DFT results

| Formula | Space group | System | Functional | Result |
|---|---|---|---|---|
| Fe3Ge2 | R-3m | spins up-up-down | DFT (PBEsol) | average nearest-neighbor distance 2.436 Å |
| rhombohedral CsRbSn2O3 | R-3m, No. 166 | applied [1-100]–[0001] shear of +3.6% | hybrid DFT (HSE06) | average nearest-neighbor distance 2.360 Å; shortest O–neighbor distance in the first coordination shell 2.047 Å; longest O–neighbour distance in the first coordination sphere 2.056 Å |